Calculated properties

formula	space group	method	remark	energy of mixing from FeGe and FePb in the P6/mmm structure [meV/atom]
hexagonal iron lead germanide (Fe<sub>3</sub>PbGe<sub>2</sub>)	P6/mmm, #191	PBEsol	doubtful: the cell and its end members may not have kept one structure	9.962